Computed values

Calculations on CuFeIrS$_{4}$ (space group Imma, no. 74) with DFT-r2SCAN yield a calculated bandgap of 0.00 eV.
Calculations on Ca$_{4}$Mg$_{3}$Ga (space group P4/mmm, no. 123) with DFT-r2SCAN yield an interband contribution to ε$_{2}$ at 0.5 eV of 70, an interband contribution to ε$_{2}$ at 0.75 eV of 19, an interband contribution to ε$_{2}$ at 1 eV of 9.4, an interband contribution to ε$_{2}$ at 1.25 eV of 8.5, an interband contribution to ε$_{2}$ at 1.5 eV of 13 and an interband contribution to ε$_{2}$ at 2 eV of 9.4.
With r2SCAN shifted to the HSE06 gap, we obtain for MnScN2 (space group C2/m) a long-wavelength refractive index of 3.10, an ion-clamped dielectric constant of 9.62, a refractive index at 589 nm of 3.59, a long-wavelength birefringence of 0.389, a birefringence at 589 nm of 0.429 and a direct absorption onset at α = 1 μm⁻¹ of 1.97 eV.
Calculations on La$_{5}$Si$_{3}$O (space group I4/mcm, no. 140) with DFT-r2SCAN yield a mean Bader atomic volume of lanthanum of 24.4 Å³, a mean Bader atomic volume of silicon of 33.0 Å³ and a mean Bader atomic volume of oxygen of 14.2 Å³.
Calculations on LaRuGa$_{2}$ (space group Pnma, no. 62) with DFT-r2SCAN yield a modulus of rigidity of 40.8 GPa, a Young's modulus of 108 GPa, a Poisson's ratio σ of 0.33, a ρ$_{calc}$ of 7.92 g/cm³, a K of 103 GPa and a universal anisotropy index (5G_V/G$_{R}$ + K$_{V}$/K$_{R}$ − 6) of 0.93.
With DFT-r2SCAN, we obtain for La5Y2In4 (space group P2/m) (remark: metallic, and in good metals electrons carry most of the heat) a bulk modulus divided by modulus of rigidity of 1.95, a longitudinal sound velocity of 3.37 km/s, a shear wave velocity of 1.86 km/s, an average elastic wave velocity v$_{m}$ of 2.07 km/s, a θ$_{D}$ of 197 K and a glass limit of κ$_{lat}$ of 0.40 W/(m·K).
With DFT-r2SCAN, we obtain for pyrochlore Lu$_{2}$Ru$_{2}$O$_{7}$ a modulus of rigidity of 99.1 GPa, a Young's modulus of 258 GPa, a Poisson's ratio σ of 0.30, a ρ$_{calc}$ of 8.69 g/cm³, a K of 216 GPa and a universal anisotropy index (5G_V/G$_{R}$ + K$_{V}$/K$_{R}$ − 6) of 0.02.
Calculations on BaLaO2Cl (space group P4mm) with r2SCAN+rVV10 shifted to the HSE06 gap yield a long-wavelength refractive index of 1.79, an ion-clamped dielectric constant of 3.21, a refractive index at 589 nm of 1.82, a long-wavelength birefringence of 0.049, a birefringence at 589 nm of 0.052 and a ν$_{d}$ of 38.
Calculations on CaRuRhAs$_{2}$ (space group I-4m2, no. 119) with DFT-r2SCAN yield a bare conduction-electron plasma energy E$_{p}$ of 4.03 eV, a minimum principal-axis bare plasma energy ħω_p,min of 3.91 eV, a ħω of the lowest plasmon of 19.24 eV, an opaque-surface solar absorptance α$_{sol}$ of 49 %, a luminous transmittance T$_{lum}$ for a 10 nm thin film of 28 % and a hyperbolic bandwidth of 0.00 eV.
Calculations on Hf$_{2}$FePd (space group P4/mmm, no. 123) with DFT-r2SCAN yield an absorption cross section per particle volume (C$_{abs}$/V) for a small sphere immersed in water, 400 to 700 nm of 17 μm²/μm³ and an absorption cross section per particle volume (C$_{abs}$/V) for a small sphere immersed in water, 700 to 1350 nm of 6.9 μm²/μm³.
Calculations on CsBaAsS4 (space group Pnma) with r2SCAN+rVV10 yield a ΔE$_{f}$ of -1.28 eV per atom.
With DFT-HSE06, we obtain for CaNi2Sb2 (space group I4/mmm) a calculated band gap including spin-orbit coupling of 0.00 eV.
Calculations on KMo$_{2}$O$_{2}$F$_{9}$ (space group P2/c, no. 13) with DFT-HSE06 yield a calculated minimum direct energy gap of 5.38 eV and a calculated band gap including spin-orbit coupling of 5.37 eV.
Calculations on BaIn$_{3}$Ga (space group I4mm, no. 107) with DFT-r2SCAN yield an average volume per atom of 28.1 Å3/atom.
Calculations on ScZnAlGe$_{2}$ (space group P3m1, no. 156) with DFT-r2SCAN yield an electric field gradient V$_{zz}$ at Sc of 0.20 ×10²¹ V/m², a (V$_{xx}$ − V$_{yy}$)/V$_{zz}$ at the Sc site of 0.00, a magnitude of the Sc quadrupole coupling constant of 1.06 MHz, a highest zero-field quadrupole resonance frequency of the Sc nuclei of 0.227 MHz, an electric field gradient V$_{zz}$ at Zn of 1.67 ×10²¹ V/m² and a (V$_{xx}$ − V$_{yy}$)/V$_{zz}$ at the Zn site of 0.00.
With DFT-r2SCAN, we obtain for Y$_{3}$Si$_{4}$ (space group Cmcm, no. 63) a bare conduction-electron plasma energy E$_{p}$ of 3.17 eV, a minimum principal-axis bare plasma energy ħω_p,min of 2.70 eV, a ħω of the lowest plasmon of 15.47 eV, an opaque-surface solar absorptance α$_{sol}$ of 46 %, a luminous transmittance T$_{lum}$ for a 10 nm thin film of 24 % and a hyperbolic bandwidth of 0.00 eV.
With DFT-r2SCAN, we obtain for Ca$_{3}$In$_{2}$Sn$_{3}$ (space group Cmcm, no. 63) an interband contribution to ε$_{2}$ at 3 eV of 14 and an interband contribution to ε$_{2}$ at 5 eV of 4.9.
Calculations on K$_{2}$U$_{3}$O$_{8}$(TeO$_{3}$)$_{2}$ (space group P-1, no. 2) with DFT-r2SCAN yield a mean Bader atomic volume of potassium of 20.0 Å³, a mean Bader atomic volume of uranium of 14.5 Å³, a mean Bader atomic volume of tellurium of 20.9 Å³ and a mean Bader atomic volume of oxygen of 16.4 Å³.
Calculations on TiMnSn (space group P6$_{3}$/mmc, no. 194) with DFT-r2SCAN yield a real permittivity ε′ at 633 nm of 4.6 and an Im(ε) at 633 nm of 17.
Calculations on Sr$_{4}$PdIr$_{2}$O$_{9}$ (space group P1, no. 1) with DFT-r2SCAN yield a mean Bader atomic volume of strontium of 16.3 Å³, a mean Bader atomic volume of palladium of 17.0 Å³, a mean Bader atomic volume of iridium of 11.5 Å³ and a mean Bader atomic volume of oxygen of 13.0 Å³.
With DFT-r2SCAN, we obtain for MgNi$_{5}$As$_{3}$ (space group Cmcm, no. 63) a nickel 3d occupation number per atom of 8.9, a Ni 3d-band center vs. E$_{F}$ (occupied states) of -2.19 eV, an arsenic 4s occupation number per atom of 1.7, an As 4s-band center vs. E$_{F}$ (occupied states) of -12.33 eV, an arsenic 4p occupation number per atom of 4.0 and an As 4p-band center vs. E$_{F}$ (occupied states) of -4.82 eV.
With r2SCAN+rVV10, we obtain for Y5BiTe5 (space group C2/m) a density of states at the Fermi energy including spin-orbit interaction of 0.33 per eV per atom.
With DFT-r2SCAN, we obtain for Ti6CoTe2 (space group P-62m) a titanium 3d occupation number per atom of 3.1, a Ti 3d-band center vs. E$_{F}$ (occupied states) of -1.58 eV, a cobalt 3d occupation number per atom of 7.8, a Co 3d-band center vs. E$_{F}$ (occupied states) of -2.18 eV, a tellurium 5s occupation number per atom of 1.6 and a Te 5s-band center vs. E$_{F}$ (occupied states) of -13.37 eV.
Calculations on B-V$_{2}$O$_{5}$ with DFT-r2SCAN yield a mean Bader charge on vanadium atoms of 2.34 e and a mean Bader charge on oxygen atoms of -0.94 e.